HSE06 on r2SCAN geometries predicts that an H atom (neighbours Ga at 1.63 Å (which has 3 O), In at 2.13 Å (5 O); nearest O at 2.55 and 2.68 Å) at interstitial H (charge -1; as H on metal; nearest metals Ga at 1.6 Å, In at 2.1 Å, Zn at 2.6 Å, Zn at 3.2 Å and Zn at 3.3 Å) in amorphous InGaZnO₄ generated with a cooling rate of 3 K/ps (remark: such values missed their lab check, which had only other elements; a learned potential made the glass; usually not the lowest form at this charge; includes a lasting rearrangement of the glass) has a ²H QCC (C_Q) of 0.057 MHz and an asymmetry ηQ of the quadrupole coupling tensor of 0.43.

DD-RSH-CAM gives a Ga dopant on a Zr site (Ga_Zr) in HfZrO₄ (HZO) in P2₁ (atomically ordered alloy) (remark: this method missed its lab check) a charge-state transition level (+1/−1) referenced to the VBM of 1.93 eV and a charge-state transition level (+1/−1) under the CBM of 4.81 eV.

ωB97X-D3(BJ) predicts that gaseous GeMe3(NH2)⁺ (doublet, cation of: aminotrimethylgermane) has a zero-point vibrational energy (ZPVE) of 3.665 eV.

r2SCAN meta-GGA gives an O atom (bonded to 3 In at 2.05 to 2.12 Å) in amorphous In-Ga-Zn oxide (In:Ga:Zn = 5:1:3) (defect-free, quenched sample 3) (remark: such values missed their lab check; a learned potential made the glass) a C_Q(¹⁷O) of 4.56 MHz and an asymmetry ηQ of the quadrupole coupling tensor of 0.36.